Calculated properties

Q: What does r2SCAN ΔSCF on r2SCAN+rVV10 geometries give for an N atom (bonded to 2 C and Sn, and to Ga of the surface; one of 2 alike) of intact adsorbed Sn(NMe2)4 on bare GaN(10-10) (coverage 1.01 per nm²) (remark: its lab check passed, but had no case like this)?
A: The EB(N 1s) (adsorbate-free surface E_vac = 0, calibrated to one experimental line) is 403.55 eV, the N 1s core-level shift with respect to the substrate line is 1.76 eV, the N 1s CLS in the initial-state approximation, relative to the substrate peak is 1.01 eV and the relaxation contribution to the N 1s chemical shift with respect to the substrate peak is 0.75 eV.

Q: What does PBEsol ΔSCF on r2SCAN+rVV10 geometries give for an N atom (in C2H6N; bonded to 2 C, and to Si of the surface) of reacted Sn(NMe2)4 (split into C6H18FN3Sn (with F from the slab, with no bond to the surface) and C2H6N (on Si)) on F–Si(100)(2×1) with one Si–F bond per dimer atom (surface coverage 0.85 nm⁻²) (remark: its lab check passed, but had no case like this; other products may be lower)?
A: The EB(N 1s) (adsorbate-free surface E_vac = 0, calibrated to one experimental line) is 404.12 eV.

Task: estimate the PBEsol ΔSCF on r2SCAN+rVV10 geometries result for an N atom (bonded to 2 C and Zr; one of 3 alike) of intact adsorbed Zr(NEtMe)4 on a-Al2O3 with OH coverage of 7.2 nm⁻² (surface coverage 0.45 nm⁻²) (remark: its lab check passed, but had no case like this; one small patch, and a learned potential made the glass; the surface is metastable, as it has a lower form; at best metastable, as a reacted form is lower; a bond of the surface opens).
Answer: EB(N 1s) (adsorbate-free surface E_vac = 0, calibrated to one experimental line) 403.09 eV

Q: What does r2SCAN ΔSCF on r2SCAN+rVV10 geometries give for an N atom (in N2; bonded to N, and to Pt of the surface) of reacted N2O (split into N2 (on Pt) and O (on Pt)) on clean Pt(111) (surface coverage 0.94 nm⁻²) (remark: other products may be lower)?
A: The N 1s core-level binding energy relative to EF (calibrated against one experimental peak) is 400.78 eV.